Computed values

Formula & Symmetry & System & Theory & Result \\
\hline
Sr$_{3}$Ti$_{2}$RuO$_{9}$ & P4/mmm, #123 & - & r²SCAN & near-Fermi-level density of states (DOS, window half-width ≈ 0.4 eV) 0.104 states/eV per atom; spin polarisation near the Fermi level -53.35 %; largest local spin magnetic moment μ$_{spin}$ 1.106 Bohr magnetons \\
MnFeCo$_{2}$Ni$_{4}$ & Pmm2, #25 & uniaxial strain ∥ [100]: +1% & PBE & near-Fermi-level density of states (DOS, window half-width ≈ 0.2 eV) 0.949 states/eV per atom; spin polarisation near the Fermi level -31.58 %; largest local spin magnetic moment μ$_{spin}$ 3.078 Bohr magnetons; energy relative to the unstrained structure 0.374 meV atom⁻¹; uniaxial normal stress (compression negative) 1.469 GPa \\